## anti-rutile dititanium nitride, (100) slab, t_film = 9.8 Å
PBEsol results
calculated band gap Eg: 0.00 eV